r2SCAN-L predicts that a manganese substitutional on rhodium (Mn<sub>Rh</sub>) in tetragonal IrPtRh<sub>2</sub> (P4/mmm, #123) (1 of 16 replaced) (remark: doubtful) has a net spin magnetization integrated over the cell of 2.07 Bohr magnetons.

DFT-PBEsol predicts that the (100) face of tetragonal HfN<sub>5</sub>Nb<sub>4</sub> (I4/m, #87) (14.1 Å thin film) has an electronic DOS in a window of about ±0.2 eV centered on the Fermi energy of 0.337 states/eV per atom.

DFT-r2SCAN gives orthorhombic Au<sub>3</sub>InSn (Pmmn, #59) a V/N of 21.2 Å^3/atom.

DFT-PBEsol gives a neutral tin vacancy defect (v<sub>Sn</sub>) (site 5 of 6) in trigonal GeSi<sub>5</sub>Sn<sub>6</sub> (P3m1, #156) (36-atom supercell, elemental reference states) a formation energy of 2.92 eV.

DFT-r2SCAN gives a germanium substitutional on silicon (Ge<sub>Si</sub>) (site 3 of 3) in orthorhombic MoSi<sub>4</sub>Ti<sub>3</sub> (Cmc2<sub>1</sub>, #36) (x_Ge = 12.5%) a cell parameter a of 7.350 angstrom, a length of lattice vector b of 9.924 angstrom, a lattice parameter c of 6.421 angstrom, an average distance from the impurity site to the 9 nearest atoms of 2.606 angstrom and a per-atom volume change ΔV/V<sub>0</sub> of 1.089 %.

DFT-r2SCAN predicts that Al2SeSTe (Cc) has a 50th-percentile optical transition energy of 6.061 eV.

r2SCAN+SOC gives neutral argon at an interstitial site (Ar<sub>i</sub>) in rhombohedral AlAuS<sub>2</sub> (R-3m, #166) (64-atom supercell, elemental reference states) (remark: doubtful: it includes the strain energy of another functional's geometry) a formation energy of 2.65 eV.

DFT-HSE06 predicts that the (10-10) face of hexagonal CoGa<sub>3</sub>Zr<sub>2</sub> (P6<sub>3</sub>/mmc, #194) (13.5 Å thin film) has an electronic DOS in a window of about ±0.2 eV centered on the Fermi energy of 0.572 states/eV per atom.

DFT-PBEsol gives the (100) surface of Pb4CdS5 (Immm) (6.1 Å film) a surface energy of 0.65 J m-2.

DFT-r2SCAN gives Mg substituting for Ni in CaNiN (P42/mmc) (1 in 8) a lattice parameter c of 6.900 angstrom, an average distance from the impurity site to the 2 nearest atoms of 1.914 angstrom and a per-atom volume change ΔV/V<sub>0</sub> of 2.378 %.

DFT-PBEsol predicts that the (110) face of elpasolite CrF<sub>6</sub>NaRb<sub>2</sub> (8.9 Å thin film) has a valence band maximum below the vacuum level of 4.37 eV.

DFT-HSE06 predicts that tetragonal Co<sub>4</sub>GaSc<sub>5</sub> (P4/mmm, #123) (remark: doubtful: it includes the strain energy of another functional's geometry) has a formation energy from the elements of -0.54 eV per atom.

r2SCAN+SOC predicts that the (10-10) face of hexagonal Pt<sub>3</sub>Sn (P6<sub>3</sub>/mmc, #194) (9.8 Å thin film) has an electronic DOS in a window of about ±0.2 eV centered on the Fermi energy of 0.713 states/eV per atom.

DFT-PBEsol gives the (001) face of scheelite F<sub>4</sub>LiY (8.0 Å thin film) an E<sub>vac</sub> − E<sub>CBM</sub> of 1.74 eV.

HISS predicts that a neutral Co-on-Nb antisite in Nb2Cr3Co (R-3m) (24-atom cell) has an electronic DOS in a window of about ±0.4 eV centered on the Fermi energy of 0.368 states/eV per atom, a spin polarization near E<sub>F</sub> of 0.98 %, a net spin magnetization integrated over the cell of 19.44 Bohr magnetons and a largest on-site spin moment of 2.255 Bohr magnetons.

OFR2 gives tetragonal IrTa (P4/mmm, #123) an electronic DOS in a window of about ±0.4 eV centered on the Fermi energy of 0.746 states/eV per atom.